crystal  space group  case  method  remark  result
dehydrated amorphous SiO2 with strained, exposed Si sites and 1.4 free OH/nm²  -  O atom (in C3H6O; bonded to C, and to Si of the surface) of reacted acetone (inserted into a surface Si-O bond), θ = 0.69 nm⁻²  PBEsol ΔSCF on r²SCAN+rVV10 geometries  not checked against measurements; one small patch, and a learned potential made the glass; the surface is metastable, as it has a lower form; other products may be lower  core-level O 1s binding-energy shift (relative to O bonded to C in gaseous acetone) 0.10 eV
rutile GeO2  -  W atom occupying a Ge lattice site, charge +2, atom: O with 1 W at 1.90 Å and 2 Ge at 1.95 to 1.98 Å, 1.9 Å from the defect  HSE06 ΔSCF on r²SCAN geometries  such values missed their lab check  O 1s core-level shift (CLS) referenced to the ideal bulk crystal 1.10 eV
SiO2/4H-SiC (polar faces)  -  O atom (bonded to 1 C at 1.48 Å and 1 Si at 1.69 Å with an angle of 120°; 5.1 Å from the defect's centre; 0.6 Å into the amorphous SiO2 from the interface at the C face (000-1) of 4H-SiC) at an O vacancy (charge 0; 1.7 Å into the amorphous SiO2 from the interface at the C face (000-1) of 4H-SiC) in a stack  HSE06 ΔSCF  atoms' shifts narrowly missed their lab check; one small model of the interface  O 1s CLS vs. mean BE inside defect-free a-SiO2 -0.57 eV
amorphous In-Ga-Zn oxide (In:Ga:Zn = 1:1:2)  -  O atom (neighbours Ga at 1.80 Å (which has 4 O), Ga at 1.84 Å (4 O), Zn at 2.07 Å (4 O)), defect-free, quenched sample 2  LAK ΔSCF on r²SCAN geometries  not checked against measurements; a learned potential made the glass  E_B(O 1s) − ⟨E_B(O 1s, defect-free film)⟩ 0.48 eV
SiO2/Si0.75Ge0.25(001) system with the in-plane lattice parameter fixed to that of Si  -  O atom (bonded to 2 Si at 1.61 to 1.67 Å with an angle of 130°; 3.5 Å from the defect's centre; 1.3 Å into the amorphous SiO2 from the interface) at an O vacancy with added F (charge 0; spin moment 1 μB; 3.8 Å into the amorphous SiO2 from the interface) in a stack  HSE06 ΔSCF  atoms' shifts narrowly missed their lab check; one small model of the interface; the alloy is an ordered stand-in; the mean of any spin-split line  O 1s BE shift vs. the same atom without the defect -0.25 eV
amorphous In-Zn oxide (In:Zn = 1:5)  -  O atom (neighbours Zn at 1.93 Å (which has 4 O), Zn at 1.95 Å (3 O), In at 2.01 Å (5 O); 2.89 Å from the defect) at an O vacancy holding one H (charge +1; as H on metal; the missing O was bonded to 4 Zn; nearest metals Zn at 1.8 Å, Zn at 1.8 Å, Zn at 2.4 Å, Zn at 2.9 Å and Zn at 3.1 Å)  LAK ΔSCF on r²SCAN geometries  not checked against measurements; a learned potential made the glass; without the cell's charged background, about 0.2 eV higher per unit of positive charge  E_B(O 1s) − ⟨E_B(O 1s, defect-free film)⟩ -0.84 eV
C  No. 227  Al at a substitutional site adjacent to O at a substitutional site, charge -1, atom: O with 2 C at 1.40 Å and 1 Al at 1.67 Å, part of the defect  r²SCAN ΔSCF  such values missed their lab check  O 1s BE shift referenced to the O_i defect with charge 0 0.46 eV; initial-state contribution to the O 1s core-level shift relative to interstitial O in charge state 0 0.86 eV; core-hole screening contribution to the O 1s binding-energy shift with respect to the oxygen interstitial with charge 0 -0.40 eV
amorphous InGaZnO4 of low density (5.24 g/cm³)  -  O atom (neighbours Ga at 1.84 Å (which has 4 O), Zn at 1.94 Å (4 O), In at 2.08 Å (5 O); 3.29 Å from the defect) at an O vacancy (charge 0; the missing O was bonded to 1 In, 1 Ga and 1 Zn; nearest metals Zn at 1.6 Å, Ga at 1.8 Å, In at 2.5 Å, Zn at 2.6 Å and In at 3.1 Å)  HSE06 ΔSCF on r²SCAN geometries  not checked against measurements; a learned potential made the glass  E_B(O 1s) − ⟨E_B(O 1s, defect-free film)⟩ -0.13 eV
amorphous phase of In-Ga-Zn-O with 10:1:1 cation stoichiometry  -  O atom (neighbours Zn at 1.94 Å (which has 4 O), In at 2.05 Å (5 O), In at 2.12 Å (6 O); 3.88 Å from the defect) at an O vacancy holding one H (charge -1; as H on metal; the missing O was bonded to 4 In; nearest metals In at 2.2 Å, In at 2.2 Å, In at 2.2 Å, In at 2.3 Å and In at 3.6 Å)  LAK ΔSCF on r²SCAN geometries  not checked against measurements; a learned potential made the glass; it may ionize in a larger cell; metals trap two of the electrons, and in HSE06 such forms are almost never as stable as charge +1; without the cell's charged background, about 0.2 eV higher per unit of positive charge  E_B(O 1s) − ⟨E_B(O 1s, defect-free film)⟩ -0.80 eV
Si(100)-(2×1) with the dangling bond of every dimer atom saturated by one H  -  O atom (in C5H6F3O2; bonded to C, and to Si of the surface; accepting an H bond from O) of reacted trifluoroacetylacetone (enol) (turned into C5H6F3O2 (with H from the slab, on Si)), θ = 0.85 nm⁻²  r²SCAN ΔSCF on r²SCAN+rVV10 geometries  not checked against measurements; other products may be lower  core-level O 1s binding-energy shift (relative to O bonded to H and C in gaseous Htfac) -2.74 eV; initial-state part of the O 1s shift (relative to O bonded to H and C in gaseous Htfac) -0.62 eV; final-state (screening) part of the O 1s shift (relative to O bonded to H and C in gaseous Htfac) -2.12 eV
amorphous phase of In-Ga-Zn-O with 3:1:2 cation stoichiometry  -  O atom (neighbours Ga at 1.89 Å (which has 5 O), In at 2.14 Å (6 O), In at 2.21 Å (6 O), In at 2.37 Å (5 O)), non-defective cell, melt-quench realization 7  LAK ΔSCF on r²SCAN geometries  not checked against measurements; a learned potential made the glass  E_B(O 1s) − ⟨E_B(O 1s, defect-free film)⟩ -0.22 eV
amorphous indium gallium oxide with an atomic In:Ga ratio of 1:5  -  O atom (neighbours Ga at 1.84 Å (which has 5 O), Ga at 1.88 Å (5 O), Ga at 1.95 Å (4 O); 2.47 Å from the defect) at an O vacancy holding one H (charge -1; as H on metal; the missing O was bonded to 3 Ga; nearest metals Ga at 2.1 Å, Ga at 2.2 Å, Ga at 2.3 Å, Ga at 3.1 Å and Ga at 3.7 Å)  HSE06 ΔSCF on r²SCAN geometries  not checked against measurements; a learned potential made the glass; metals trap two of the electrons, and in HSE06 such forms are almost never as stable as charge +1; includes a lasting rearrangement of the glass; without the cell's charged background, about 0.2 eV higher per unit of positive charge  E_B(O 1s) − ⟨E_B(O 1s, defect-free film)⟩ -0.03 eV
BN  F-43m  C on N's site next to O on N's site, charge 0, atom: O with 4 B at 1.59 to 1.74 Å, part of the defect  HSE06 ΔSCF on r²SCAN geometries  such values missed their lab check  O 1s core-level binding energy shift relative to substitutional O on the N site in charge state +1 -0.88 eV
amorphous In-Ga-Zn oxide (In:Ga:Zn = 2:1:2)  -  O atom (neighbours Zn at 2.05 Å (which has 4 O), In at 2.16 Å (5 O), In at 2.32 Å (5 O), In at 2.32 Å (5 O)), defect-free, quenched sample 1  HSE06 ΔSCF on r²SCAN geometries  not checked against measurements; a learned potential made the glass  E_B(O 1s) − ⟨E_B(O 1s, defect-free film)⟩ -0.56 eV
Hf1 O4 Zr1  No. 7  F atom occupying an O lattice site adjacent to interstitial H, polar orthorhombic phase, Hf and Zr in alternate (001) planes, charge -2, on the O site with 2 Zr at 2.04 to 2.16 Å and 1 Hf at 2.13 Å, atom: O with 2 Hf at 2.05 to 2.14 Å and 2 Zr at 2.06 to 2.88 Å, 2.7 Å from the defect  PBEsol ΔSCF on r²SCAN geometries  such values missed their lab check  oxygen 1s core-electron binding energy minus its value at the same site in the defect-free lattice -0.64 eV; O 1s core-level binding energy shift relative to the average over O sites in the perfect crystal -0.42 eV
HfO2 on the In-terminated (001) face of InP  -  O atom (bonded to 3 Hf at 2.03 to 2.29 Å; 2.2 Å into the amorphous HfO2 from the interface) in a stack  r²SCAN ΔSCF on HSE06 geometries  atoms' shifts narrowly missed their lab check; one small model of the interface  O 1s core-level shift with respect to the mean binding energy in the a-HfO2 interior -0.16 eV
SiO2/Si(001) stack  -  O atom (bonded to 2 Si at 1.60 to 1.61 Å with an angle of 129°; 5.3 Å into the amorphous SiO2 from the interface) in a stack  PBEsol ΔSCF on HSE06 geometries  atoms' shifts narrowly missed their lab check; one small model of the interface  O 1s core-level shift with respect to the mean binding energy in the a-SiO2 interior -0.11 eV; O 1s XPS shift (initial-state part, referenced to the average peak position inside the amorphous SiO2 film) -0.12 eV; O 1s final-state shift vs. the mean BE inside the a-SiO2 layer 0.01 eV
monoclinic ZrO2  P21/c  La on Zr's site, charge -1, atom: O with 2 Zr at 1.98 to 2.10 Å and 1 La at 2.27 Å, 2.3 Å from the defect  HSE06 ΔSCF on r²SCAN geometries  such values missed their lab check  oxygen 1s core-electron binding energy minus its value at the same site in the defect-free lattice -0.52 eV; O 1s core-level binding energy shift relative to the average over O sites in the perfect crystal -0.77 eV
HfO2/Si(001) stack  -  O atom (bonded to 3 Hf at 1.96 to 2.19 Å; 2.2 Å into the amorphous HfO2 from the interface) in a stack  PBEsol ΔSCF on HSE06 geometries  atoms' shifts narrowly missed their lab check; one small model of the interface  O 1s core-level shift with respect to the mean binding energy in the a-HfO2 interior -0.26 eV; O 1s XPS shift (initial-state part, referenced to the average peak position inside the amorphous HfO2 film) -0.23 eV; O 1s final-state shift vs. the mean BE inside the a-HfO2 layer -0.03 eV
a-SiO2 on (010)-oriented β-Ga2O3  -  O atom (bonded to 2 Si at 1.59 to 1.61 Å with an angle of 156°; 1.6 Å into the amorphous SiO2 from the interface) in a stack  PBEsol ΔSCF on HSE06 geometries  atoms' shifts narrowly missed their lab check; one small model of the interface; includes this model's interface dipole  O 1s photoemission peak shift on the binding-energy scale, measured from the mean position inside the β-Ga2O3 1.21 eV; initial-state part of the O 1s shift (relative to the mean line inside the β-Ga2O3) -0.15 eV; final-state (screening) part of the O 1s shift (relative to the mean line inside the β-Ga2O3) 1.36 eV
amorphous indium zinc oxide with an atomic In:Zn ratio of 1:2  -  O atom (neighbours Zn at 1.91 Å (which has 3 O), Zn at 1.92 Å (4 O), Zn at 2.05 Å (4 O), In at 2.13 Å (6 O); 2.56 Å from the defect) at an O vacancy holding one H (charge +1; as H on metal; the missing O was bonded to 2 In and 2 Zn; nearest metals Zn at 1.9 Å, In at 2.1 Å, In at 2.3 Å, Zn at 2.9 Å and Zn at 3.5 Å)  HSE06 ΔSCF on r²SCAN geometries  not checked against measurements; a learned potential made the glass; without the cell's charged background, about 0.2 eV higher per unit of positive charge  E_B(O 1s) − ⟨E_B(O 1s, defect-free film)⟩ 0.33 eV
bare NiSi(010), in the setting Pnma, whose b is the shortest axis  -  O atom (bonded to Ru, and to Ni of the surface) of intact adsorbed RuO4, coverage 0.89 per nm²  PBEsol ΔSCF on r²SCAN+rVV10 geometries  not checked against measurements; the thin slab distorts; the surface is metastable, as it has a lower form; partly dissociated, with a bond stretched by over 18%; at best metastable, as a reacted form is lower  O 1s BE shift (after adding the work function of the surface without adsorbates, reference: O attached to Ru in RuO4 vapor) -5.19 eV
amorphous SiO2 between TiN(001) electrodes with 1.7 more O per nm²  -  O atom (bonded to 1 Si at 1.60 Å and 1 Ti at 1.88 Å with an angle of 142°; 1.9 Å into the amorphous SiO2 from the electrode's outer plane) in a stack  r²SCAN ΔSCF  atoms' shifts narrowly missed their lab check; one small model of the interface; the shift's zero is unsure by a few tenths of an eV  oxygen 1s binding energy minus its average over the amorphous SiO2 region 3 to 5.5 Å away from the metal -2.22 eV
amorphous Al2O3 sandwiched between Mo(110) electrodes with 6.2 additional O atoms/nm²  -  O atom (bonded to 3 Al at 1.95 to 2.02 Å and 2 Mo at 2.41 to 2.50 Å; 2.7 Å from the defect's centre; 2.2 Å into the amorphous Al2O3 from the electrode's outer plane) at an O vacancy (1.2 Å outside the electrode's outer plane) in a stack  r²SCAN ΔSCF  atoms' shifts narrowly missed their lab check; one small model of the interface; the stack has a lower, rebuilt form  O 1s BE shift vs. the same atom without the defect 0.03 eV
amorphous In3GaZn2O8 capped with amorphous Al2O3  -  O atom (bonded to 1 Ga at 1.84 Å, 1 Zn at 2.01 Å and 2 In at 2.24 to 2.30 Å; 4.9 Å into the amorphous In3GaZn2O8 from the interface) in a stack  HSE06 ΔSCF  atoms' shifts narrowly missed their lab check; one small model of the interface  O 1s core-level shift with respect to the mean binding energy in the a-In3GaZn2O8 interior 0.51 eV
amorphous InGaZnO4 capped with amorphous SiO2  -  O atom (bonded to 1 Si at 1.61 Å, 1 In at 2.02 Å and 1 Zn at 2.30 Å; 2.6 Å from the defect's centre; 0.5 Å into the amorphous SiO2 from the interface) at an O vacancy with added F (charge +1; 2.1 Å into the amorphous SiO2 from the interface) in a stack  HSE06 ΔSCF  atoms' shifts narrowly missed their lab check; one small model of the interface; includes a wider rearrangement of the stack; atoms move off their sites  O 1s BE shift vs. the same atom without the defect 1.19 eV
amorphous SiO2 capped with amorphous Y2O3  -  O atom (bonded to 2 Si at 1.63 to 1.71 Å and 1 Y at 2.41 Å; 1.2 Å into the amorphous SiO2 from the interface) in a stack  r²SCAN ΔSCF on HSE06 geometries  atoms' shifts narrowly missed their lab check; one small model of the interface; includes this model's interface dipole  O 1s core-level shift with respect to the mean binding energy in the a-Y2O3 interior 3.01 eV
TiN(001)/monoclinic ZrO2(010)/TiN(001) capacitor with excess oxygen (5.5 atoms/nm²)  -  O atom (bonded to 3 Ti at 1.88 to 2.05 Å; bonded to the added Ti; 1.8 Å into the monoclinic ZrO2(010) from the electrode's outer plane) at Ti on Zr's site (3.0 Å into the monoclinic ZrO2(010) from the electrode's outer plane) in a stack  r²SCAN ΔSCF  atoms' shifts narrowly missed their lab check; one small model of the interface  O 1s BE shift vs. the same atom without the defect 0.21 eV
amorphous phase of In-Ga-Zn-O with 3:1:1 cation stoichiometry  -  O atom (neighbours Ga at 1.82 Å (which has 5 O), Zn at 1.93 Å (4 O), In at 2.11 Å (5 O); 2.78 Å from the defect) at an O vacancy (charge +2; the missing O was bonded to 2 In and 1 Zn; nearest metals In at 2.6 Å, In at 2.6 Å, Zn at 2.9 Å, Ga at 3.1 Å and In at 3.5 Å)  HSE06 ΔSCF on r²SCAN geometries  not checked against measurements; a learned potential made the glass; includes a lasting rearrangement of the glass; without the cell's charged background, about 0.2 eV higher per unit of positive charge  E_B(O 1s) − ⟨E_B(O 1s, defect-free film)⟩ -0.34 eV
m-HfO2  -  Sn atom occupying a Hf lattice site adjacent to interstitial N, charge -1, on the O site with 3 Hf at 2.04 to 2.14 Å, atom: O with 2 Hf at 2.01 to 2.06 Å and 1 Sn at 2.19 Å, 2.2 Å from the defect  PBEsol ΔSCF on r²SCAN geometries  such values missed their lab check  oxygen 1s core-electron binding energy minus its value at the same site in the defect-free lattice -0.39 eV; O 1s core-level binding energy shift relative to the average over O sites in the perfect crystal -0.63 eV
amorphous Ga2O3  -  O atom (neighbours Ga at 1.82 Å (which has 4 O), Ga at 1.91 Å (5 O), Ga at 1.93 Å (5 O); 2.64 Å from the defect) at an O vacancy (charge +2; the missing O was bonded to 3 Ga; nearest metals Ga at 2.6 Å, Ga at 2.8 Å, Ga at 2.8 Å, Ga at 3.0 Å and Ga at 3.2 Å)  HSE06 ΔSCF on r²SCAN geometries  not checked against measurements; a learned potential made the glass; without the cell's charged background, about 0.2 eV higher per unit of positive charge  E_B(O 1s) − ⟨E_B(O 1s, defect-free film)⟩ 0.32 eV
monoclinic-phase (001) HfO2 on top of a-SiO2  -  O atom (bonded to 1 H at 0.97 Å and 2 Hf at 2.12 to 2.15 Å; bonded to the added H; 0.6 Å into the monoclinic HfO2 from the interface) at an O vacancy with added 2 H (charge +2; 0.9 Å into the monoclinic HfO2 from the interface) in a stack  PBEsol ΔSCF on HSE06 geometries  atoms' shifts narrowly missed their lab check; one small model of the interface  O 1s BE shift vs. the mean BE inside defect-free m-HfO2 2.21 eV; initial-state contribution to the O 1s core-level shift relative to the average line inside defect-free monoclinic HfO2 1.34 eV; final-state component of the O 1s CLS vs. the mean line in the interior of pristine m-HfO2 0.87 eV